Simulation summary

amorphous In-Ga-O with In:Ga = 1:1, Ga atom (with a share of the trapped electrons; neighbours O at 1.89, 1.93 and 1.96 Å; nearest metal In at 2.77 Å; 1.69 Å from the defect) at an O vacancy holding one H (charge -1; as H on metal; the missing O was bonded to 3 In and 1 Ga; nearest metals Ga at 1.7 Å, In at 1.8 Å, In at 2.5 Å, Ga at 3.6 Å and Ga at 3.7 Å) by r2SCAN meta-GGA (remark: not checked against measurements; a learned potential made the glass; metals trap two of the electrons, and in HSE06 such forms are almost never as stable as charge +1; without the cell's charged background, about 0.2 eV higher per unit of positive charge; with the core hole its sign may differ) => Ga 1s binding energy shift in the initial-state approximation, relative to the Ga mean in the pristine film 0.06 eV, initial-state chemical shift of the Ga 1s XPS binding energy from the same atom's defect-free value -0.24 eV
amorphous InGaZnO_x (In/Ga/Zn molar ratio 1/3/2), Ga atom (bonded to 4 O; 2.64 Å from the defect) at an O vacancy holding two H (charge 0; as two H on metals; the missing O was bonded to 2 Ga and 1 Zn; nearest metals Ga at 1.7 Å, Zn at 2.0 Å, Ga at 2.0 Å, Ga at 3.1 Å and In at 3.4 Å) by r2SCAN meta-GGA (remark: not checked against measurements; a learned potential made the glass; with the core hole its sign may differ) => Ga 1s binding energy shift in the initial-state approximation, relative to the Ga mean in the pristine film -0.04 eV, initial-state chemical shift of the Ga 1s XPS binding energy from the same atom's defect-free value 0.05 eV
amorphous InGaZnO_x (In/Ga/Zn molar ratio 1/2/1), Ga atom (with a share of the trapped electrons; neighbours O at 1.84, 1.86 and 1.91 Å; nearest metal Zn at 2.57 Å; 1.65 Å from the defect) at an O vacancy (charge 0; the missing O was bonded to 2 Ga and 1 Zn; nearest metals Zn at 1.6 Å, Ga at 1.6 Å, Ga at 1.6 Å, Ga at 3.1 Å and Ga at 3.3 Å) by r2SCAN meta-GGA (remark: not checked against measurements; a learned potential made the glass; with the core hole its sign may differ) => Ga 1s binding energy shift in the initial-state approximation, relative to the Ga mean in the pristine film 0.51 eV, initial-state chemical shift of the Ga 1s XPS binding energy from the same atom's defect-free value 0.45 eV
a-InGaZnO₄ (cooling rate 3 K/ps), Ga atom (bonded to 4 O; 3.42 Å from the defect) at an O vacancy holding two H (charge 0; as two H on metals; the missing O was bonded to 2 In and 1 Ga; nearest metals Ga at 1.9 Å, In at 2.0 Å, In at 2.5 Å, Zn at 3.1 Å and Ga at 3.4 Å) by r2SCAN meta-GGA (remark: not checked against measurements; a learned potential made the glass; with the core hole its sign may differ) => Ga 1s binding energy shift in the initial-state approximation, relative to the Ga mean in the pristine film 0.15 eV, initial-state chemical shift of the Ga 1s XPS binding energy from the same atom's defect-free value 0.09 eV
amorphous Ga-Zn-O with Ga:Zn = 5:1, Ga atom (bonded to 5 O; 2.54 Å from the defect) at interstitial H (charge +1; as a hydroxyl; nearest metals Ga at 2.5 Å, Ga at 2.5 Å, Zn at 2.6 Å, Zn at 2.9 Å and Ga at 3.1 Å) by r2SCAN meta-GGA (remark: not checked against measurements; a learned potential made the glass; without the cell's charged background, about 0.2 eV higher per unit of positive charge; with the core hole its sign may differ) => Ga 1s binding energy shift in the initial-state approximation, relative to the Ga mean in the pristine film 0.00 eV, initial-state chemical shift of the Ga 1s XPS binding energy from the same atom's defect-free value 0.44 eV
amorphous In-Ga-O with In:Ga = 2:1, Ga atom (neighbours O at 1.81, 1.83, 1.85 and 1.88 Å; nearest metal In at 3.20 Å; 3.94 Å from the defect) at an O vacancy (charge +2; the missing O was bonded to 3 In and 1 Ga; nearest metals Ga at 2.1 Å, In at 2.4 Å, In at 2.6 Å, Ga at 3.2 Å and In at 3.3 Å) by r2SCAN meta-GGA (remark: not checked against measurements; a learned potential made the glass; without the cell's charged background, about 0.2 eV higher per unit of positive charge; with the core hole its sign may differ) => Ga 1s binding energy shift in the initial-state approximation, relative to the Ga mean in the pristine film -0.19 eV, initial-state chemical shift of the Ga 1s XPS binding energy from the same atom's defect-free value -0.43 eV
amorphous In-Ga oxide (In:Ga = 1:5), Ga atom (bonded to 4 O; 3.93 Å from the defect) at an O vacancy holding two H (charge 0; as two H on metals; the missing O was bonded to 3 Ga; nearest metals Ga at 2.0 Å, Ga at 2.0 Å, Ga at 2.5 Å, Ga at 3.2 Å and Ga at 3.6 Å) by r2SCAN meta-GGA (remark: not checked against measurements; a learned potential made the glass; with the core hole its sign may differ) => Ga 1s binding energy shift in the initial-state approximation, relative to the Ga mean in the pristine film 0.01 eV, initial-state chemical shift of the Ga 1s XPS binding energy from the same atom's defect-free value -0.10 eV
amorphous In-Ga-Zn oxide (In:Ga:Zn = 10:1:1), Ga atom (bonded to 6 O; 3.51 Å from the defect) at interstitial H (charge -1; as H on metal; nearest metals In at 1.8 Å, In at 2.7 Å, In at 2.7 Å, In at 3.1 Å and In at 3.1 Å) by r2SCAN meta-GGA (remark: not checked against measurements; a learned potential made the glass; usually not the lowest form at this charge; without the cell's charged background, about 0.2 eV higher per unit of positive charge; with the core hole its sign may differ) => Ga 1s binding energy shift in the initial-state approximation, relative to the Ga mean in the pristine film -0.22 eV, initial-state chemical shift of the Ga 1s XPS binding energy from the same atom's defect-free value -0.08 eV